Compound & System & Theory & Remark & Segregation energy from a substitutional site in bulk Mo (negative if bound) [eV] \\
\hline
Se solute at the Σ5(210)[001] STGB in bcc Mo & solute swapped for a Mo atom 0.3 Å from the plane of the boundary, one per 0.89 nm² of boundary area & r2SCAN & this method missed its lab check & -1.87 \\